compound, space group, case, theory, result
Nb3B4, Immm, -2.4% biaxial strain in the (100) plane, HISS, lowest zone-centre optic mode frequency (negative when imaginary) 211.6 cm⁻¹
GdCo2IrPt2, Imma, -, r²SCAN+SOC, electronic density of states near the Fermi level (within about 0.4 eV) 0.889 states/eV per atom; largest local magnetic moment (spin contribution) 6.707 Bohr magnetons; maximum absolute site-resolved orbital moment m_orb 0.102 Bohr magnetons